Computed values

Compound & Symmetry & Case & Functional & Remark & Result & observed \\
\hline
bixbyite In2O3 & - & substitutional Ni on the In site (Ni_{In}), 6-coordinate In site, mean In–O bond length 2.18 Å, spin-only moments 1 μB (charge 0) and 2 μB (charge -1) & HSE06 & - & ε(0/-) − E_v 1.43 eV; E_c − ε(0/-) 1.17 eV & - \\
ordered Sc0.125Al0.875N & Cm & substitutional Ni on the Al site (Ni_{Al}), ordered compound, not a random alloy, Wyckoff site 2a, 4 × N at d_avg = 1.91 Å & r2SCAN with HSE06 band edges & less sure for a partly filled d or f shell; the carriers may be the host's own; a charge may not be stable; the host's gap may be too narrow; this method missed its lab check & ε(2+/+) − E_v 0.40 eV; E_c − ε(2+/+) 4.94 eV & - \\
interstitial O in amorphous In-Ga-Zn oxide (In:Ga:Zn = 1:3:2) & - & at a site where it rests at charge 0 as a peroxide ion, with O bonded to Ga at 1.96 Å, Zn at 2.13 Å, and O bonded to Ga at 1.94 Å, Ga at 2.19 Å & r2SCAN & a learned potential made the glass; not checked against measurements, and a related check on crystals missed; one site in one model & ε(0/2-) − E_v 0.70 eV & - \\
beta-Si3N4 & - & substitutional Os on the Si site (Os_{Si}), net magnetization 1 μB (q = -5), 0 μB (q = -6) & HSE06 & an unsure charge correction & ε(5-/6-) − E_v 5.41 eV; E_c − ε(5-/6-) 0.36 eV & - \\
monoclinic HfO2 & P2_1/c & Ir interstitial defect (Ir_{i}), net magnetization 1 μB (q = +2), 0 μB (q = +1) & r2SCAN & this method missed its lab check & ε(2+/+) − E_v 1.62 eV; E_c − ε(2+/+) 2.96 eV & - \\
wurtzite GaN & P63mc & Na on Ga's site, in its lowest form at each charge & r2SCAN & not checked against measurements & ε(0/-) − E_v 0.53 eV; pressure coefficient of the (0/-1) charge transition level with respect to the valence band edge -1 meV/GPa; rate of change with pressure of E_C − E_T for the (0/-1) level 37 meV/GPa & - \\
4H-SiC & P6_3mc & substitutional O on the C site paired with substitutional O on the C site (O_{C}–O_{C}), minimum-energy configuration at every charge state & HSE06 & not checked against measurements & ε(2+/0) − E_v 2.36 eV; pressure coefficient of the (+2/0) charge transition level with respect to the valence band edge 5 meV/GPa; rate of change with pressure of E_C − E_T for the (+2/0) level -3 meV/GPa & - \\
O interstitial in 3:1:1 (In:Ga:Zn) amorphous In-Ga-Zn oxide & - & site where the defect of charge 0 relaxes into a peroxide species, one O with Zn and Ga neighbors at 1.97 and 2.04 Å, its partner with In neighbors at 2.09 and 2.19 Å & HSE06 & a learned potential made the glass; not checked against measurements, and a related check on crystals missed; one site in one model & ε(0/2-) − E_v 1.82 eV & - \\
extra Sb atom in OSG (SiCOH) in which one quarter of the bridges are CH2 & - & averaged over the lowest-energy site in each cell & r2SCAN & not checked against measurements; the glass is a bond-switching model; inside a band & ε(3+/2+) − E_v -0.74 eV; ε(2+/+) − E_v -0.21 eV & - \\
α-Al2O3 & R-3c & O self-interstitial (O_{i}), net magnetization 2 μB (q = +2), 1 μB (q = +1) & r2SCAN & the same atoms are lower as another defect; the spin is unsure; one charge would lose its carrier to a band; this method missed its lab check & ε(2+/+) − E_v -0.34 eV; E_c − ε(2+/+) 7.49 eV & - \\
O_Bi in free-standing monolayer BiOCl & - & - & r2SCAN+rVV10 + SOC & one charge is never the lowest in HSE06 (negative U); such values missed their lab check & ε(+/0) − E_v -0.28 eV; E_c − ε(+/0) 3.13 eV; (+1/0) transition level referenced to vacuum -8.02 eV & - \\
C interstitial within a freestanding 1T-PtSe2 monolayer & - & - & r2SCAN+rVV10 & the same atoms are lower as another defect; such values missed their lab check & ε(+/0) − E_v 0.34 eV; E_c − ε(+/0) 1.23 eV; (+1/0) transition level referenced to vacuum -5.61 eV; ε(0/-) − E_v 1.37 eV; E_c − ε(0/-) 0.20 eV; (0/-1) transition level referenced to vacuum -4.58 eV & - \\
zinc-blende GaAs & F-43m & As on Ga's site, in its lowest form at each charge & HSE06 & - & ε(2+/+) − E_v 0.47 eV; pressure coefficient of the (+2/+1) charge transition level with respect to the valence band edge 9 meV/GPa; rate of change with pressure of E_C − E_T for the (+2/+1) level 108 meV/GPa & - \\
cuprite Cu2O & - & Zn interstitial defect (Zn_{i}) & HSE06 & a lower state may be missing; the guest may have taken a host atom's site; spin-orbit coupling matters here, and is left out; this method missed its lab check & ε(2+/+) − E_v 0.78 eV; E_c − ε(2+/+) 1.25 eV & - \\
gallium phosphide (GaP) & - & Ti interstitial defect (Ti_{i}) & r2SCAN with HSE06 band edges & a lower state may be missing; less sure for a partly filled d or f shell; a charge may not be stable; an unsure finite-size correction & ε(3+/2+) − E_v 0.23 eV; E_c − ε(3+/2+) 2.03 eV & - \\
rutile SnO2 & P42/mnm & Rh on Sn's site & DD-RSH-CAM & not converged with the cell's size; less sure for a partly filled d or f shell; the carriers may be the host's own; a charge may not be stable; the host's gap may be too wide & ε(2+/+) − E_v 1.18 eV; E_c − ε(2+/+) 2.96 eV & - \\
alpha-quartz SiO2 & P3_221 & substitutional Pd on the Si site (Pd_{Si}), total spin moment of 1 μB in the -1 charge state and 0 μB in the -2 charge state, with a metastable structure in the -1 charge state & DD-r2SCAN & a lower state was found & ε(-/2-) − E_v 6.57 eV; E_c − ε(-/2-) 4.01 eV & - \\
Ge & - & substitutional Cd dopant (Cd_{Ge}) & DD-RSH-CAM & an unsure finite-size correction; spin-orbit coupling matters here, and is left out; may be too deep; a charge may not be stable; this method missed its lab check & ε(0/-) − E_v 0.28 eV; E_c − ε(0/-) 0.43 eV; ε(-/2-) − E_v 0.49 eV; E_c − ε(-/2-) 0.23 eV & Ge (Fd-3m): defect level above the valence band 0.16 eV (for Cd, acceptor), defect level above the valence band 0.06 eV (for Cd, acceptor, first ionization level (E1)), defect level above the valence band 0.06 eV (for Cd, double acceptor, first ionization level), defect level above the valence band 0.06 eV (for Cd, double acceptor, first ionization) \\
rhombohedral MoS2 & - & substitutional Zn on the Mo site (Zn_{Mo}) & DD-RSH-CAM & - & ε(0/-) − E_v 0.18 eV; E_c − ε(0/-) 1.20 eV; ε(-/2-) − E_v 0.87 eV; E_c − ε(-/2-) 0.52 eV & - \\
ZrO2 & Pca21 & interstitial Mn & G0W0 from r2SCAN + r2SCAN relaxation energies & a lower state may be missing; less sure for a partly filled d or f shell; a charge may not be stable; the host's gap may be too narrow; not converged with the cell's size; not checked against measurements & ε(0/-) − E_v 4.12 eV & - \\
zinc-blende Si0.5Ge0.5 & - & substitutional B on the Ge site paired with a missing Si atom (B_{Ge}–v_{Si}), ordered alloy, total magnetic moment 0 μB for q = +1 and 1 μB for q = 0 & r2SCAN & one charge would lose its carrier to a band; this method missed its lab check & ε(+/0) − E_v -0.03 eV; E_c − ε(+/0) 0.80 eV & - \\
2H-WS2 & P63/mmc & Cu on W's site & DD-RSH-CAM & less sure for a partly filled d or f shell; a lower state may be missing; this method missed its lab check & ε(-/2-) − E_v 1.10 eV; E_c − ε(-/2-) 0.52 eV & - \\
zinc selenide (ZnSe) & - & Mo interstitial defect (Mo_{i}) & G0W0 from r2SCAN + r2SCAN relaxation energies & a lower state may be missing; less sure for a partly filled d or f shell; the host's gap may be too narrow; not converged with the cell's size; not checked against measurements & ε(+/0) − E_v 2.32 eV & - \\
Zn atom inserted into amorphous SiO2 & - & averaged over the lowest-energy site in each cell & r2SCAN+rVV10 on r2SCAN geometries & not checked against measurements; a learned potential made the glass & ε(2+/+) − E_v 2.43 eV; ε(+/0) − E_v 2.46 eV & - \\
GaAl7N8 & Cm & Cr on Ga's site, an ordered alloy & DD-RSH-CAM & less sure for a partly filled d or f shell; a charge may not be stable; this method missed its lab check & ε(-/2-) − E_v 5.95 eV; E_c − ε(-/2-) 0.04 eV & - \\
Si & - & substitutional Mg dopant (Mg_{Si}), net magnetization 1 μB (q = -1), 0 μB (q = -2) & DD-r2SCAN & - & ε(-/2-) − E_v 0.78 eV; E_c − ε(-/2-) 0.37 eV & - \\
Se-substitutional C in freestanding ML 1T-ZrSe2 & - & - & dielectric-dependent range-separated hybrid r2SCAN & depends on the cell's size; such values missed their lab check & ε(2+/0) − E_v 0.46 eV; E_c − ε(2+/0) 1.37 eV; (+2/0) transition level referenced to vacuum -6.04 eV; ε(0/2-) − E_v 0.75 eV; E_c − ε(0/2-) 1.08 eV; (0/-2) transition level referenced to vacuum -5.75 eV & - \\
W-site Sc in free-standing 2H-WSe2 single layer & - & - & HSE06 & such values missed their lab check & ε(+/0) − E_v -0.10 eV; E_c − ε(+/0) 2.17 eV; (+1/0) transition level referenced to vacuum -5.57 eV; ε(0/-) − E_v 0.91 eV; E_c − ε(0/-) 1.17 eV; (0/-1) transition level referenced to vacuum -4.57 eV & - \\
HfZrO4 & P21 & Ge on Hf's site, an ordered alloy & G0W0 from r2SCAN + r2SCAN relaxation energies & the host's gap may be too narrow; the carriers probably lie mostly on the host's atoms; not converged with the cell's size; not checked against measurements & ε(0/2-) − E_v 4.01 eV & - \\
F adsorbed on free-standing single-layer SnO & - & - & dielectric-dependent range-separated hybrid r2SCAN & such values missed their lab check & ε(+/-) − E_v 2.36 eV; E_c − ε(+/-) 3.26 eV; (+1/-1) transition level referenced to vacuum -4.70 eV & - \\
lead zirconium titanium oxide (Pb2ZrTiO6) & R3m & substitutional Si on the Pb site (Si_{Pb}), 3a site, CN = 9 (O), d_avg = 2.77 Å & r2SCAN with HSE06 band edges & the host's gap is unsure & ε(2+/0) − E_v 2.81 eV; E_c − ε(2+/0) 1.07 eV & - \\
alpha-As2Se3 & - & P interstitial defect (P_{i}) & DD-RSH-CAM & a lower state may be missing; this method missed its lab check & ε(3+/+) − E_v 0.59 eV; E_c − ε(3+/+) 1.60 eV; ε(+/-) − E_v 0.92 eV; E_c − ε(+/-) 1.27 eV; ε(-/3-) − E_v 1.86 eV; E_c − ε(-/3-) 0.33 eV & - \\